HfO2 (Pca21), C on O's site next to Si on Hf's site, charge +1, spin 1/2, on the O site with 4 Hf at a mean 2.18 Å, about C1 symmetry, nucleus: Si with 3 O at 1.66 to 1.68 Å and 1 C at 1.85 Å, part of the defect, 1.85 Å from the atom with the most spin; HSE (remark: the electron may be partly the host's own); site spin magnetisation (Voronoi-cell integration): 0.022 electrons; s contribution to the site's PAW-sphere spin magnetisation: -0.004 electrons; atomic p spin population ρ_p (PAW sphere): 0.001 electrons; N_d↑ − N_d↓ in the atom's PAW sphere: 0.008 electrons